r²SCAN molecular dynamics predicts that the recoil ejection of GeF from the surface of initially bare Ge(100), with buckled dimers (p(2×2)), then modified (added HF: 3.1 per nm²) (kick along the outward normal to the group GeF as a whole, which has 3 Ge-Ge bonds to the surface and whose Ge lies 1.66 Å below the highest atom, 1.28 nm² cell at 0 K, one trajectory after a recoil of 6.811 eV) has a force pulling the GeF back (at 14.8 fs) of 2.81 eV/Å, a force pulling the GeF back (at 29.8 fs) of 3.38 eV/Å, a force pulling the GeF back (at 46.3 fs) of 1.67 eV/Å, a force pulling the GeF back (at 67.3 fs) of 1.02 eV/Å, a force pulling the GeF back (at 89.8 fs) of 1.01 eV/Å and a force pulling the GeF back (at 115.3 fs) of 0.92 eV/Å.